DFT results

HSE06 on r2SCAN geometries predicts that an O atom (bonded to 3 Ga; 3.30 Å from the defect) at interstitial H (charge +1; as a hydroxyl; nearest metals Ga at 2.3 Å, Ga at 2.6 Å, In at 2.7 Å, Ga at 2.9 Å and Ga at 3.1 Å) in underdense amorphous InGaZnO4 of density 4.75 g/cm³ (remark: such values missed their lab check; a learned potential made the glass; includes a lasting rearrangement of the glass) has a C_Q (e²qQ/h) of ¹⁷O of 5.96 MHz.